First-principles data

SevenNet-0 (machine-learned potential) predicts that orthorhombic zinc metasilicate (Ibam) (+0.5% uniaxial strain along [010]) (remark: doubtful) has a ΔE vs. the undeformed cell of 0.043 meV per atom and a uniaxial stress σ (positive in tension) of 0.174 GPa. SevenNet-l3i5 (machine-learned potential) predicts that ScPb2TaO6 (Amm2) (+3.6% biaxial strain in the (010) plane, other dimensions held) has a ΔE vs. the undeformed cell of 24.80 meV per atom and an average in-plane stress (tensile positive) of 7.035 GPa. PET-OMat-S (machine-learned potential) gives a sheet of Mg2SnBr6 (-0.8% biaxial strain in its plane) a ΔE vs. the undeformed cell of 0.650 meV per atom and an average in-plane stress (tensile positive) of -0.278 N/m. SevenNet-l3i5 (machine-learned potential) predicts that tetragonal Co$_4$AgCu$_3$ (I4/mmm) (+0.8% uniaxial strain along [001]) has a ΔE vs. the undeformed cell of 0.322 meV per atom and a uniaxial stress σ (positive in tension) of 1.063 GPa. DFT (PBEsol) predicts that monoclinic Si$_3$Ge$_3$N$_8$ (Pm) (-0.75% biaxial strain in the (001) plane) has a ΔE vs. the undeformed cell of 1.608 meV per atom and an average in-plane stress (tensile positive) of -3.058 GPa. MEAM (force field) gives epsilon-iron (+2.25% shear strain between [1-100] and [11-20]) a ΔE vs. the undeformed cell of -2.424 meV per atom and a shearing stress of 0.098 GPa. SevenNet-l3i5 (machine-learned potential) gives rhombohedral PtFe (R$\bar{3}$m) (+1.5% shear strain between [0001] and [1-100]) a ΔE vs. the undeformed cell of 0.628 meV per atom and a shearing stress of 0.920 GPa. DFT (PBE) gives orthorhombic La$_2$YAl$_3$O$_9$ (Cmmm) (+0.8% biaxial strain in the (001) plane) a ΔE vs. the undeformed cell of 1.519 meV per atom and an average in-plane stress (tensile positive) of 2.854 GPa. MACE-MPA-0+D3(BJ) (machine-learned potential) predicts that trigonal InGaSeTe (P$\bar{3}$m1) (+2% biaxial strain in the (0001) plane) has a ΔE vs. the undeformed cell of 4.431 meV per atom and an average in-plane stress (tensile positive) of 1.172 GPa. PBE+D3(BJ) predicts that orthorhombic BeBrCl (Ima2) (+1% uniaxial strain along [001]) has a ΔE vs. the undeformed cell of 0.041 meV per atom and a uniaxial stress σ (positive in tension) of 0.098 GPa. DFT (PBE) gives orthorhombic cobalt monoboride (Pnma) (-1.2% uniaxial strain along [010]) a ΔE vs. the undeformed cell of 1.315 meV per atom and a uniaxial stress σ (positive in tension) of -4.014 GPa. DFT-LDA gives a two-dimensional (2D) nanosheet of zirconium disulfide (-0.75% uniaxial strain along a shortest lattice vector) a ΔE vs. the undeformed cell of 0.538 meV per atom and a uniaxial stress as force per unit width (positive for tension) of -0.627 N/m. SevenNet-l3i5 (machine-learned potential) gives orthorhombic manganese disulfide (Pnnm) (+1.5% biaxial strain in the (001) plane) a ΔE vs. the undeformed cell of 3.581 meV per atom and an average in-plane stress (tensile positive) of 2.517 GPa. PET-OMAD-S (machine-learned potential) gives trigonal Nb$_4$RuAlC$_2$ (P$\bar{3}$m1) (+4.5% shear strain between [0001] and [11-20]) a ΔE vs. the undeformed cell of 6.127 meV per atom and a shearing stress of 3.147 GPa. PET-OMat-S (machine-learned potential) gives orthorhombic In$_2$AsSb (C222) (-0.5% uniaxial strain along [100]) a ΔE vs. the undeformed cell of 0.300 meV per atom and a uniaxial stress σ (positive in tension) of -0.746 GPa. PET-OMat-S (machine-learned potential) gives a two-dimensional (2D) nanosheet of HfSn$_2$S$_5$Se (-2.4% biaxial strain in its plane) a ΔE vs. the undeformed cell of 12.22 meV per atom and an average in-plane stress (tensile positive) of -2.176 N/m. GFN1-xTB (tight binding) gives monoclinic AlB$_5$N$_6$ (Cm) (+2.4% biaxial strain in the (001) plane, other dimensions held) a ΔE vs. the undeformed cell of 17.91 meV per atom and an average in-plane stress (tensile positive) of 16.71 GPa. PET-OMAD-S (machine-learned potential) gives Al2B3N5 (C2) (-1.5% biaxial strain in the (001) plane) a ΔE vs. the undeformed cell of 6.313 meV per atom and an average in-plane stress (tensile positive) of -9.011 GPa. DFT (PBE) gives alpha-gallium arsenate (P3$_1$21) (+1% biaxial strain in the (0001) plane) a ΔE vs. the undeformed cell of 0.295 meV per atom and an average in-plane stress (tensile positive) of 0.574 GPa. PET-OMat-S+D3(BJ) (machine-learned potential) gives gallium nitride (-1% uniaxial strain along [11-20]) a ΔE vs. the undeformed cell of 1.062 meV per atom and a uniaxial stress σ (positive in tension) of -2.991 GPa. DFT (PBE) gives tetragonal B$_2$AsSb (P$\bar{4}$m2) (-2% biaxial strain in the (001) plane) a ΔE vs. the undeformed cell of 10.60 meV per atom and an average in-plane stress (tensile positive) of -5.233 GPa. Buckingham (force field) predicts that anatase TiO2 (I41/amd) (-2% uniaxial strain along [110]) has a ΔE vs. the undeformed cell of 2.299 meV per atom and a uniaxial stress σ (positive in tension) of -3.216 GPa. PET-OMat-S+D3(BJ) (machine-learned potential) predicts that hexagonal Ge$_3$Hf$_3$N$_8$ (P$\bar{6}$) (-3% biaxial strain in the (0001) plane) has a ΔE vs. the undeformed cell of 18.63 meV per atom and an average in-plane stress (tensile positive) of -6.437 GPa. MACE-MPA-0 (machine-learned potential) predicts that rhombohedral MgZnSn$_2$O$_6$ (R3) (+0.75% biaxial strain in the (0001) plane) has a ΔE vs. the undeformed cell of 1.346 meV per atom and an average in-plane stress (tensile positive) of 2.420 GPa.